adsorbed HCl on clean NiAl(110) (coverage 1.08 per nm², intact) was studied in r2SCAN+rVV10, where its min. nonbonded d(H···Ni), H in adsorbate, Ni in surface equals 2.35 Å and its largest change in chlorine-hydrogen bond length on adsorption equals 0.028 Å.
Within harmonic transition-state theory on rev-vdW-DF2, the reaction CCHCHC* → CHCHC* + C* on Mo/Si-terminated tetragonal MoSi2(110) (remark: this method missed its lab check on barriers; the surface itself rearranges; a much lower path may exist) is found to have a base-10 logarithm of the forward reaction rate constant in s⁻¹ at 200 °C of -7.1, a base-10 logarithm of the forward reaction rate constant in s⁻¹ at 300 °C of -3.5, a base-10 logarithm of the forward reaction rate constant in s⁻¹ at 400 °C of -1.0 and a log10 of the reverse rate constant in s⁻¹ at 300 °C, per site at unit coverages of -4.1.